First-principles data

crystal	system	method	remark	result
clean Re(0001) single-crystal surface	ordered monolayer of the carboxylic acid C5H10O2 (R-COOH → RCOO* + ½ H2, R = butyl), Γ = 5.08 molecules nm⁻², 1/cell	rev-vdW-DF2	-	number of gauche bonds in the tails 0 per cell; mean number of bonds to the surface 2 per molecule; mean bond length from the molecule's O to the surface's Re 2.13 Å
clean Pd(111) single-crystal surface	ordered monolayer of the phosphonic acid C10H6F17O3P (R-PO(OH)2 → RPO3H* + ½ H2, R = 1H,1H,2H,2H-perfluorodecyl), Γ = 3.05 molecules nm⁻², 1/cell	rev-vdW-DF2	r2SCAN+rVV10's magnetism here may be an artefact	number of gauche bonds in the tails 0 per cell; mean number of bonds to the surface 2 per molecule; mean bond length from the molecule's O to the surface's Pd 2.15 Å
bare rutile SnO2(110)	ordered monolayer of the thiol C11H24S (R-SH → RS* + H*, R = undecyl, H* on a surface anion), 3.11 molecules per nm², 2 per cell	rev-vdW-DF2	sensitive to the slab's thickness	number of gauche bonds in the tails 0 per cell; mean number of bonds to the surface 1 per molecule; mean bond length from the molecule's S to the surface's Sn 2.51 Å